Simulation summary

Calculations on TiVMoIr (space group F-43m) with DFT (PBEsol) (remark: without LO-TO splitting) yield a highest zone-center phonon frequency of 277 cm-1.
Calculations on L12 CrNi<sub>3</sub> with HSE06 hybrid DFT yield a net magnetic moment of 1.27 μB/atom.
With G0W0+BSE, we obtain for Ba2InTaO6 (space group Fm-3m) a binding energy of the lowest direct exciton of 0.972 eV, an energy of the lowest bright exciton of 5.987 eV and a refractive index at 589 nm with excitons of 2.140.
With HSE06 hybrid DFT, we obtain for CdB<sub>2</sub>GeO<sub>6</sub> (space group R-3) a bulk modulus of 162 GPa.
Calculations on Na2AuCoO4 (space group Cm) (+1.5% biaxial strain in the (100) plane) with HSE12s yield a largest spin moment on one atom of 1.848 μB, an energy relative to the unstrained cell of 1.984 meV/atom and a mean in-plane stress, positive in tension of 1.460 GPa.
With PET-OMat-S (machine-learned potential), we obtain for ZrWMo2Si8 (space group P4/mmm) a lowest optical phonon at the zone centre (negative if imaginary) of 93.30 cm⁻¹.
Calculations on Li<sub>4</sub>Mg<sub>2</sub>Cd<sub>2</sub>Bi<sub>3</sub>Sb (space group Fmm2) with DFT (PBEsol) yield a volume of 25.4 Å³/atom.
With r2SCAN meta-GGA, we obtain for InGaB<sub>2</sub>N<sub>4</sub> (space group I-42m) (under biaxial strain of +0.8% in the (110) plane) a volume of 9.3 Å³/atom.
With r2SCAN meta-GGA, we obtain for Pb<sub>4</sub>SSe<sub>2</sub>Te (space group R3m) (external pressure of 3 GPa) a calculated band gap of 0.61 eV.
Calculations on Y<sub>2</sub>ScInO (space group P4/mmm) with SevenNet-l3i5 (machine-learned potential) yield a lowest optical phonon at the zone centre (negative if imaginary) of 48.88 cm⁻¹.
With r2SCAN meta-GGA, we obtain for Ga4AsBi3 (space group I-42m) a lowest optical phonon at the zone centre (negative if imaginary) of 41.91 cm⁻¹.
With DFT-LDA, we obtain for GeSc<sub>2</sub>Te<sub>4</sub> (space group R-3m) ((0001) in-plane biaxial strain of +1.5%, no out-of-plane cell relaxation) a lowest optical phonon at the zone centre (negative if imaginary) of 43.89 cm⁻¹.